First-principles data

Formula  Symmetry  System  Functional  Remark  Result
hexagonal Ga<sub>3</sub>Bi  P6<sub>3</sub>/mmc, hexagonal  point defect Pb<sub>Bi</sub>, 1/6 substitution  DFT (PBEsol)  doubtful  density of states within about 0.4 eV of the Fermi level 0.370 states/eV per atom
hexagonal CoAl<sub>3</sub>  P6<sub>3</sub>/mmc, hexagonal  (0001) facet, thickness t = 3.7 Å  hybrid DFT (HSE06)  -  computed band gap 0.00 eV
AgNO3  P21212  (001) surface, 20.4 Å film  DFT (r2SCAN)  -  electron affinity 4.25 eV
HfSnO<sub>4</sub>  -  thin film exposing the (001) face, thickness: approx. 10 Å, indexing: ordered cell, substitution: Se for outermost O  DFT (PBEsol)  -  electron affinity 6.12 eV